Calculated properties

The etch step *HfBr2 + HBr(g) → *HfBr2-Br + H (on 1 O) (HBr splitting its H-Br bond; once the site has reacted with 2 HBr) on clean amorphous HfO2 surface (cell area 1.19 nm²) was studied in r²SCAN+rVV10 (remark: one patch of a glass that a learned potential made; other bonds change too; the product isn't quite the equation's), where its ΔZPE of reaction (separated reactants → product) equals 0.15 eV.
Within r²SCAN+rVV10, the reaction Cl* + H* → HCl(g) (recombinative desorption) at the two atoms of one dimer (Si-Cl and Ge-H) on Si0.5Ge0.5(001) 2×1 surface with spectator H adatoms away from the reaction site, its in-plane lattice fixed to that of Si (−2.0% strain) (surface supercell of 2.36 nm²) (remark: one random arrangement of the alloy) is found to have a zero-point vibrational energy (ZPVE) correction to the reaction energy for forming the separated products of -0.07 eV.
The etch step XeF2(g) → F (on 3 Cu) + XeF (on 2 Cu) (XeF2 breaking its Xe-F bond) on clean (111) surface of copper (cell area 0.88 nm²) was studied in r²SCAN+rVV10, where its ΔZPE of reaction (separated reactants → product) equals -0.02 eV.
The etch step *GaCl + *N + HF(g) + H2O(g) → *GaCl-F + *N-H + H2O(g) (HF splitting its H-F bond over GaCl and N, with H2O as the proton's relay) on GaN(0001), with three Cl for every four top Ga atoms (initial N site coordination: 4 Ga at 1.93/1.94/1.95/1.98 Å, A_cell = 1.05 nm²) was studied in r²SCAN+rVV10 (remark: other bonds change too; the polar slab has an unscreened field; the product isn't quite the equation's), where its zero-point energy correction to the reaction energy, from separated reactants to separated products equals 0.11 eV.